DFT results

1. P on Si's site near the interface of nitrided SiO2 on the polar faces of 4H-SiC, Si-face 4H-SiC(0001)/nitrided SiO₂ interface 1, 3.3 Å on the 4H-SiC side: HISS (remark: one site in one model; shallow levels aren't counted) stable charge state at the VBM of 4H-SiC 1 e, q(EF = EC), 4H-SiC -1 e
2. interstitial O near the interface of Al2O3 on 4H-SiC(0001), 5.0 Å into the 4H-SiC from interface 2, the C face, (000-1), of 4H-SiC against Al2O3, bonded to 1 C + 2 Si at charge +2, bonded to 3 Si at charge -2: HISS (remark: one site in one model; shallow levels aren't counted; involves a charge that breaks a bond of the interface's own) stable charge state at the VBM of 4H-SiC 1 e, q(EF = EC), 4H-SiC -2 e